## PbZnSe$_2$ (R3m, no. 160), on the lattice of PbCdSe2
rev-vdW-DF2 results
mean electron mass: 0.13 m_e

## ordered Hg$_{0.5}$Zn$_{0.5}$S (P6$_3$mc, no. 186), at 1.5 GPa
GLLB-SC results
mean electron mass: 0.12 m_e

## K4PbCTe (R3m, rhombohedral)
PBE+D3 results
mean electron mass: 1.66 m_e

## CSiO$_4$ (P$\bar{3}$m1, no. 164)
PBE+U results
remark: doubtful
mean electron mass: 0.44 m_e

## K3ScCl6 (Fm-3m)
BLYP results
mean electron mass: 2.95 m_e

## Ba$_2$SrZr$_3$O$_9$ (Pmm2, no. 25)
PBEsol results
mean electron mass: 0.57 m_e

## TaVO$_5$ (P2/m, no. 10), +1% biaxial strain in the (001) plane
PBEsol results
remark: doubtful
mean electron mass: 1.45 m_e

## Ba$_2$PbTiO$_6$ (P4/mmm, no. 123), at 8 GPa
PBE results
mean electron mass: 0.31 m_e

## ZnSnBr$_6$, sheet
PBEsol results
remark: doubtful
mean electron mass: 0.97 m_e

## TaSbO$_5$ (I4mm, no. 107)
PBEsol results
mean electron mass: 0.98 m_e

## YLuSi2O7 (C2/m), -0.5% biaxial strain in the (100) plane
PBEsol results
mean electron mass: 0.48 m_e

## Be4I5Br3 (P1), -1.5% biaxial strain in the (001) plane, other dimensions held
r2SCAN+D3(BJ) results
mean electron mass: 0.84 m_e